Calculated properties

crystal	symmetry	system	method	result
NbMoO5	Amm2, #38	-2.4% equibiaxial strain in (001)	PET-OMat-S (machine-learned potential)	energy relative to the unstrained cell 19.41 meV/atom; mean in-plane stress, positive in tension -9.545 GPa
Co3Ni3Cd2N2	Pmmm, #47	uniaxially strained by +4.5% along [100], zero transverse strain	PET-OMat-S (machine-learned potential)	energy relative to the unstrained cell 19.15 meV/atom; uniaxial stress, positive in tension 11.27 GPa